Simulation summary

At the r2SCAN level, Ti3Sn11O7 (P1) shows a shear modulus of 33 GPa and a Young's modulus of elasticity of 82 GPa.

According to rev-vdW-DF2, tantalum trifluoride (Immm) has a magnetization M of 0.00 μ_B/atom.

According to r2SCAN, AuO (Pbcn) has a volume of 14.8 Å³/atom.

According to HSE06, of the electrons alone, at long wavelengths, PbTi3O7 (Cm) has an optical anisotropy Δn of 0.166 and a refractive index of 2.280.

According to r2SCAN, B3 beryllium selenide has a ρ of 4.24 g cm⁻³ and a signed distance to the hull of all other phases (positive above) of -941 meV/atom. When it is measured, the density is 4.315 g/cm³ (sphalerite).

At the HSE06 level, In2S15 (R3) shows a magnetization M of 0.00 μ_B/atom.

At the r2SCAN level, Sc4NbP5 (I4/mmm) shows a volume of 18.1 Å³/atom.

According to r2SCAN, LiMgO (P-3m1) has a lowest plasma energy ħω_p over all polarisations of 2.44 eV, a plasma frequency anisotropy ωp,mid/ωp,max along the principal axes of 1, an α_sol (flat surface) of 37 %, a visible light transmittance of a film 10 nm thick of 69 %, a plasmonic quality factor −ε1/ε2 at 633 nm of 0.08 and a power reflection coefficient at 633 nm of 68 %.

According to r2SCAN, BeGeP2 (I-42d) has an average sound velocity vm of 5.00 km s⁻¹, a maximum speed of sound in any direction of 7.75 km s⁻¹, a min. single-crystal sound speed (all directions) of 3.94 km s⁻¹, a Zac (polycrystalline) of 25.1 MRayl and a minimum lattice thermal conductivity at 300 K (Cahill model) of 1.12 W/(m K).

At the r2SCAN level, an AlGe2Si2As(10-12) slab (P3m1) (remark: may be polar) shows an E_surf of 1.33 J/m^2.

According to r2SCAN+U, iron metagermanate (P-1) has a calculated direct band gap of 1.02 eV.

At the optB86b-vdW level, BaGa4 (I4/mmm) shows a ρ of 6.15 g cm⁻³, a signed distance to the hull of all other phases (positive above) of -129 meV/atom and a DOS(EF) of 0.27 per eV per atom.

According to full matrix elements in PBEsol, on HSE06's bands, ZnBe3Se4 (P-43m) (carriers: holes) has a full-matrix-element hole mobility of 130 cm²/Vs.

According to r2SCAN, from the Fermi surface, YScH (P63/mmc) has a mean free-carrier plasma frequency ωpl of 2.73 eV.

At the AMSET without the carriers' screening of phonons (r2SCAN's bands fitted to HSE06's, with spin-orbit coupling) level, ordered SiTe0.5S0.5 (P21) (temperature: 900, bands: hse06, carriers: holes, doping: 19) shows a hole mobility at 900 K (AMSET) of 8 cm²/Vs, a hole mobility μh at 900 K along the second-highest-mobility axis (AMSET) of 5 cm²/Vs, a polar optical phonon (POP) fraction of intrinsic hole scattering at 900 K of 84 %, a polar optical phonon scattering rate of holes in the pure crystal at 900 K of 159.3 per ps, a hole mobility at p = 10¹⁹ cm⁻³ and 900 K (AMSET) of 8 cm²/Vs and an AMSET-predicted p-type electrical conductivity at a carrier density of 10¹⁹ cm⁻³ and T = 900 K of 13 S/cm.

According to r2SCAN+U, quasi-harmonic to first order, vanadium monoxide (Pmmn) has an average linear thermal expansion coefficient at 300 K (r2SCAN+U) of 8.4 10⁻⁶/K, a mean αL (r²SCAN+U, 300–1000 K) of 10.1 10⁻⁶/K, a thermodynamic Grüneisen parameter at 300 K from r2SCAN with a Hubbard U correction of 1.34 and a (∂p/∂T)_V (300 K, r2SCAN+U) of 4.33 MPa/K.

According to r2SCAN, GaSiCN (R3m) has a shear modulus of 154 GPa and a Young's modulus of elasticity of 372 GPa.

At the PBEsol level, Sc4MgHfOs4 (P4/m) shows a ρ of 11.13 g cm⁻³ and a DOS(EF) of 0.51 per eV per atom.

At the r2SCAN level, 1T-RhTe2 (P-3m1) shows a shear modulus of 17 GPa and a Young's modulus of elasticity of 47 GPa.

According to r2SCAN+rVV10, a Zr3Ag(110) slab (Pm-3m) has an electron work function of 3.77 eV.

At the r2SCAN level, La2GaSbO7 (Imma) shows a bulk elastic modulus of 172 GPa.

According to HSE06, YRh(BO3)2 (R-3) has a calculated direct band gap of 4.02 eV.

According to r2SCAN+U, with independent particles, Mn7IrO16 (Cmmm) (gap: HSE06, wavelength: 365, period: 100, width: 30, height: 150) has a n (film, λ = 365 nm) of 3.06 and a film extinction coefficient at 365 nm of 1.54.

According to Boltzmann equation in PET-MAD, on a structure that the potential relaxed and DFT didn't, NaCoGe2O6 (Cm) (temperature: 300) has an average lattice thermal conductivity at 300 K from the Boltzmann transport equation with a machine-learned potential of 14.45 W/(m K), a lattice thermal conductivity along the most conductive direction at 300 K from the Boltzmann transport equation with a machine-learned potential of 20.62 W/(m K), a LTC in the most thermally resistive direction at 300 K from the phonon Boltzmann equation with MLIP force constants of 2.20 W/(m K), a max-to-min anisotropy ratio of the phonon thermal conductivity at 300 K from BTE calculations with a machine-learned force field of 9.36, an average isotopically pure lattice thermal conductivity at 300 K (BTE, machine-learning potential) of 14.74 W/(m K) and a mean frequency-normalised phonon linewidth at 300 K from MLIP-based Boltzmann transport of 1.33 %.

At the HSE06 level, GeSi8 (P21/m) shows a magnetization M of 0.00 μ_B/atom.

According to r2SCAN+rVV10, Al2SnTe (I-42d) has a κL along a at 300 K (BTE, r2SCAN) of 19.28 W/(m K), a κL along b at 300 K (r2SCAN, phonon BTE) of 19.28 W/(m K), a phonon thermal conductivity along the c axis at 300 K from r2SCAN Boltzmann transport calculations of 16.67 W/(m K), a Λ at κ_cum/κL = 0.5 (r2SCAN phonon BTE, 300 K) of 251.5 nm, an average lattice thermal conductivity κL at 300 K without isotope scattering (Boltzmann transport equation, r2SCAN) of 19.54 W/(m K) and a τ_4ph⁻¹/τ_tot⁻¹ for heat-carrying modes (r2SCAN-BTE, T = 300 K) of 14.4 %.

According to r2SCAN, V2BeC2 (P63/mmc) has a bulk elastic modulus of 240 GPa.

According to MPB, on r2SCAN with the gap of G0W0@r2SCAN, Li2Mg2S3 (R-3m) (gap: G0W0) has a short-wavelength limit of anomalous group-velocity dispersion in a waveguide of 585 nm.

According to r2SCAN+rVV10, In3GaS4 (P21/m) has a max. AOFM for longitudinal acoustic waves of 271.39 10⁻¹⁵ s³/kg, a maximum Brillouin figure of merit n⁷p²/(ρv) of 4042 10⁻⁹ m² s/kg, a dn_avg/dP of 78.12 10⁻³ per GPa and a max. stress optical coefficient (SOC) of 27.53 per TPa.

According to DD-r2SCANH, VOF3 (I41/a) has a smallest vertical gap relative to the band gap Eg, both from DD-r2SCANH of 0.03 eV.

At the r2SCAN+rVV10, with HSE06's ε∞ level, CuCrS2 (P63mc) shows a highest zone-centre vibrational frequency including the LO shift of 409 cm⁻¹.

At the Boltzmann equation in r2SCAN, with Mg's mass set to 65.4 level, MgZnO2 (Pmc21) (temperature: 300, mass of: Mg, mass: 65.4) shows an off-diagonal share of the phonon thermal conductivity at 300 K from r2SCAN Boltzmann transport with one atomic species assigned a different mass of 0.37 %, a four-phonon contribution to the total scattering rate of heat-carrying phonons at 300 K with one element's mass modified (BTE, r2SCAN) of 8.1 %, a κ-weighted median phonon MFP at 300 K with mass substitution on one element (Boltzmann transport, r2SCAN meta-GGA) of 115.8 nm, a lattice thermal conductivity along the a axis at 300 K from the Boltzmann transport equation in r2SCAN with the atomic mass of one element changed of 47.71 W/(m K), a b-axis lattice thermal conductivity at 300 K (BTE, r2SCAN) with the atomic mass of one element changed of 41.69 W/(m K) and a κL along c at 300 K (r2SCAN BTE, mass of one atomic species changed) of 48.72 W/(m K).